crystal	symmetry	method	remark	formation energy referenced to the Immm phases of Sr3SSe2 and Ca3SSe2 [meV atom⁻¹]
SrCa2SSe2	Immm	rev-vdW-DF2	doubtful: it includes the strain energy of another functional's geometry	13.31